Zn2Cd2MgO5 in I-4m2, #119, Cu substitutional on Zn, 1 of 10 replaced; DFT-r2SCAN; substitution energy: 2.4 eV
NbZr5C5 in C2/m, #12, Hf substitutional on Zr (site 1 of 3), 1 of 15 replaced; vdW-DF2 (remark: doubtful: it includes the strain energy of another functional's geometry); substitution energy: 0.0 eV
Al2Cu3Y in P6/mmm, #191, neutral antisite Y on the Al sublattice, 54-atom supercell; mBEEF; density of states within about 0.4 eV of the Fermi level: 0.411 states/eV per atom
Ti2RuCoSi2 in Pmn21, (100) surface, 3.8 Å film; DFT-PBEsol; density of states within about 0.2 eV of the Fermi level: 0.825 states/eV per atom
CdPdLa(10-10) surface in P-62m, #189, film 6.6 angstroms in thickness; DFT-r2SCAN; mean distance to the nearest neighbour: 2.899 Å; distance between the film's outermost nuclei: 5.120 Å; shortest distance between two atoms: 2.775 Å
PtKRbTe2 in Imm2, #44, neutral Pt-site vacancy, 40-atom supercell; DFT (LDA) (remark: doubtful: the moment doesn't fit the electron count, so bands are partly filled on this k-mesh); net spin moment of the cell: 1.762 μB; largest spin moment on one atom: 0.176 μB
Hf3NbMn8 in P3m1; DFT-r2SCAN (remark: doubtful); density of states within about 0.4 eV of the Fermi level: 0.797 states/eV per atom; spin polarisation near the Fermi level: 0.15 %; largest spin moment on one atom: 3.149 μB
Zn2GaNO2 in Cmc21, (100) surface, 4.8 Å film; r2SCAN+D4; surface energy: 1.2 J/m2
CoRh2Ir8 in C2/m, #12; MACE-MPA-0 (machine-learned potential); volume: 14 Å³/atom
Al3RhSc3Si2(10-10) surface in P-62m, #189, film 11.4 angstroms in thickness; SevenNet-l3i5 (machine-learned potential); surface energy: 1.4 J/m2
Tl2Se5 in C2/m, #12; DFT-r2SCAN; volume: 29 Å³/atom
Ga2AlInAs2Sb2 in Cm, #8; PBEsol+D3(BJ) (remark: doubtful: it includes the strain energy of another functional's geometry); energy of mixing from InAl3As2Sb2 and InGa3As2Sb2 in the Cm structure: -6.325 meV/atom
InCuCoSc in F-43m, #216; N12 (remark: doubtful: it includes the strain energy of another functional's geometry); formation energy: -0.3 eV/atom
ZnMoNbTi(110) surface in P4mm, #99, film 4.6 angstroms in thickness; DFT (LDA) (remark: doubtful: it includes the strain energy of another functional's geometry); surface energy: 2.5 J/m2
Rh3Cu5 in R-3m, neutral Rh-on-Cu antisite (site 2 of 3), 32-atom cell; DFT-HSE06; density of states within about 0.4 eV of the Fermi level: 0.634 states/eV per atom
RhSrO6At in P312, #149, neutral interstitial H atom, 27-atom supercell; DFT-r2SCAN; largest shift of a host atom: 0.048 Å
Pt3Mg5 in P-1, #2, neutral Mg-site vacancy (site 2 of 3), 32-atom supercell; DFT-PBEsol; mean outward shift of the defect site's first shell of neighbours: -0.003 Å; largest shift of a host atom: 0.521 Å
dititanium nitride in P-3m1, #164, Se substitutional on N, 1 of 9 replaced; DFT-HSE06; substitution energy: 3.9 eV
WPtNi2 in I-4m2, neutral W-on-Ni antisite (site 2 of 2), 36-atom cell; DFT-r2SCAN; density of states within about 0.4 eV of the Fermi level: 0.696 states/eV per atom
Ti12C3ON2 in Cmm2, #35; DFT-r2SCAN; elastic Debye temperature: 726.3 K
Zn5Hf4Sc in P4/mmm, #123, W substitutional on Sc, 1 of 4 replaced; PET-OMat-S (machine-learned potential); substitution energy: 2.1 eV
Ga4InP4Sb(100) surface in Imm2, #44, film 6.0 angstroms in thickness; DFT-HSE06; surface energy: 0.7 J/m2
Y4SbAsSe2 in P2/m, #10, Ge substitutional on As, 1 of 4 replaced; DFT-r2SCAN; density of states within about 0.4 eV of the Fermi level: 0.330 states/eV per atom
NbCr4Ga in F-43m, Sn substituting for Ga, 1 in 4; DFT-r2SCAN; lattice constant a: 6.827 Å; mean distance from the doped site to its 16 nearest neighbours: 2.883 Å; change in volume per atom: 1.408 %
Cu2Nb(101) surface in I4/mmm, #139, film 10.5 angstroms in thickness; r2SCAN+SOC; work function: 4.4 eV
RuLa2Ca(100) surface in C2/m, #12, film 18.8 angstroms in thickness; r2SCAN+SOC; work function: 2.7 eV
vanadium diselenide in P-6m2, #187, two-dimensional structure, 2L; rVV10; magnetic moment: 0.3 μB/atom
Ga3Al3As2Sb4 in Pm, neutral Ga-on-Sb antisite (site 3 of 4), 24-atom cell, from the pure elements; DFT-HSE06 (remark: doubtful: it includes the strain energy of another functional's geometry); formation energy: 2.2 eV
SrAl3Si in I4mm, neutral Al vacancy (4-fold site), 45-atom cell, from the pure elements; PET-MAD-S 1.6 (machine-learned potential); formation energy: 0.5 eV
antifluorite magnesium germanide, Zr substitutional on Mg, 1 of 16 replaced; DFT-PBEsol (remark: doubtful); substitution energy: 0.5 eV
Na6H2ClF3 in Cm, #8; DFT-PBEsol; electron effective mass: 0.51 m_e
gamma-LiFeO2 in I41/amd, (001) surface, 6.1 Å film; DFT (LDA); calculated band gap: 0.0 eV